Calculated properties

| Compound | Symmetry | System | Method | IP [eV] |
|---|---|---|---|---|
| Al1 As2 Ga3 P2(0 1 0) surface | #8 | 5.9 Å film | HSE06@PBE | 5.67 |
| Cd5 S3 Te2(1 0 0) surface | #119 | 4.4 Å film | PBE+D4 | 5.24 |